Calculated properties

Calculations on InAlSe2 in C2/c with HSE yield a highest zone-center phonon frequency of the computed cell of 425.0 1/cm. With r²SCAN, we obtain for AgAuSn in R-3m a (ρλ)_c of 23.07 10⁻¹⁶ Ω m² and a ΔE (vs. F-43m phase) of 31.08 meV/atom. Calculations on NbAl2Mn3 in P4/mmm with r2SCAN+rVV10 yield a formation enthalpy of -0.22 eV per atom. With r2SCAN+D3(BJ)+SOC, we obtain for BeZnGe2N4 in I-4 (at 4.5 GPa) a computed bandgap of 3.09 eV. With GFN1-xTB (tight binding), we obtain for ordered Sn<sub>0.5</sub>Ge<sub>0.25</sub>Si<sub>0.25</sub> in P-4m2 (biaxial ε<sub>∥</sub> = -1%, (001) plane) a volume per atom of 27.7 Å3/atom. With HSE, we obtain for VCr<sub>3</sub>B<sub>2</sub> in Fmm2 (+1.6% uniaxial strain parallel to [001]) a volume per atom of 9.4 Å3/atom. Calculations on Y<sub>2</sub>In<sub>2</sub>Se<sub>3</sub>S<sub>3</sub> in P1 with r²SCAN yield a highest zone-center phonon frequency of the computed cell of 307.7 1/cm and a formation energy referenced to the R3c phases of YInSe<sub>3</sub> and YInS<sub>3</sub> of 4.427 meV/atom. Calculations on KRbAsOF<sub>5</sub> in Imm2 with GGA-PBEsol yield an average high-frequency dielectric constant of 2.117 and a direction-averaged n(0) of 1.455. Calculations on AuMg<sub>3</sub>Zn<sub>2</sub> in Amm2 with LDA yield an average DOS within approximately ±0.4 eV of the Fermi level of 0.234 states/eV per atom. With PET-MAD-S 1.6 (machine-learned potential), we obtain for Ti4BN3 in Pm-3m a formation enthalpy of -1.67 eV per atom. Calculations on TiPtSi in F-43m (biaxial ε<sub>∥</sub> = +2%, (110) plane) with LDA yield a strain energy of 11.74 meV/atom and an avg. in-plane stress (+ = tension) of 5.884 GPa. Calculations on Sr<sub>2</sub>ZrTiO<sub>6</sub> in C2/m with r²SCAN yield a computed bandgap of 3.08 eV.